Simulation summary

dissociation of adsorbed C2H5 into adsorbed C2H4 and H on Mo(321) by harmonic transition-state theory on RPBE//rev-vdW-DF2 -> log10 of the forward rate constant in s⁻¹ (200 °C) 11.7, log10 of the forward rate constant in s⁻¹ (300 °C) 12.0, log10 of the forward rate constant in s⁻¹ (400 °C) 12.1, log10 of the backward rate constant in s⁻¹ (300 °C, per site at unit coverages) 11.6
the reaction IrF6* + H* → IrF5* + HF* on Ir(211) by harmonic transition-state theory on r2SCAN+rVV10//rev-vdW-DF2 (remark: the same calculation in rev-vdW-DF2 missed its lab check on barriers; only an estimate, as no saddle converged) -> log10 of the forward rate constant in s⁻¹ (200 °C, per site at unit coverages) 2.8, log10 of the forward rate constant in s⁻¹ (300 °C, per site at unit coverages) 4.8, log10 of the forward rate constant in s⁻¹ (400 °C, per site at unit coverages) 6.3, log10 of the backward rate constant in s⁻¹ (300 °C, per site at unit coverages) -3.1
the reaction cyclo[CCCH2CH2CCCH2CH]* + O* → cyclo[CCCH2CH2CCCHCH]* + OH* on Ru(0001) by harmonic transition-state theory on r2SCAN+rVV10//rev-vdW-DF2 (remark: the same calculation in rev-vdW-DF2 missed its lab check on barriers) -> log10 of the forward rate constant in s⁻¹ (200 °C, per site at unit coverages) -3.5, log10 of the forward rate constant in s⁻¹ (300 °C, per site at unit coverages) -0.5, log10 of the forward rate constant in s⁻¹ (400 °C, per site at unit coverages) 1.5, log10 of the backward rate constant in s⁻¹ (300 °C, per site at unit coverages) 3.0
the reaction CH3O* → HCHO* + H* on Rh(211) by harmonic transition-state theory on r2SCAN+rVV10//rev-vdW-DF2 (remark: the same calculation in rev-vdW-DF2 missed its lab check on barriers; the slab's lower magnetic state isn't used) -> log10 of the forward rate constant in s⁻¹ (200 °C) 7.8, log10 of the forward rate constant in s⁻¹ (300 °C) 8.6, log10 of the forward rate constant in s⁻¹ (400 °C) 9.2, log10 of the backward rate constant in s⁻¹ (300 °C, per site at unit coverages) 6.3
CHC(CH)CH* dissociation to CHCCH* and CH* on the silicon-terminated hexagonal MoSi2(10-11) surface by harmonic transition-state theory on optB88-vdW//rev-vdW-DF2 (remark: the same calculation in rev-vdW-DF2 missed its lab check on barriers; the surface itself rearranges) -> log10 of the forward rate constant in s⁻¹ (200 °C) -0.3, log10 of the forward rate constant in s⁻¹ (300 °C) 2.1, log10 of the forward rate constant in s⁻¹ (400 °C) 3.9, log10 of the backward rate constant in s⁻¹ (300 °C, per site at unit coverages) 2.0